Calculated properties

TiN (Fm-3m), cleavage through a sheet of W on Ti sites in the (100) plane, 2.79 W per nm² or 1 per 4 primitive cells of the plane, neutral cell, cut between atomic planes 2.12 Å apart, with Ti and N outermost on both sides
functional: r²SCAN+rVV10 on r²SCAN geometries
remark: not checked against measurements
change in unrelaxed cleavage energy per W atom with respect to the pristine crystal: 0.17 eV
peak cohesive stress in unrelaxed cleavage, approximated by the stress at r2SCAN's peak-stress opening: 35.8 GPa
relative change in maximum cleavage stress with respect to the pristine crystal, estimated at the separation where the r²SCAN traction peaks: 5.5 %